Task: estimate the RPBE on r2SCAN geometries result for Hf in solid solution in CoSi2 [Fm-3m] (element-rich limits at μi = μi(pure element) or where a vacancy formation energy reaches zero, other compounds neglected) (remark: the same calculation in r2SCAN missed its lab check; this route is in doubt).
Answer: equilibrium activation energy Q for diffusion via Co vacancies in the Co-rich limit, measured from its lowest-energy site 6.52 eV and activation energy for Co-vacancy-mediated diffusion at equilibrium under Si-rich conditions, referenced to the most stable site 3.43 eV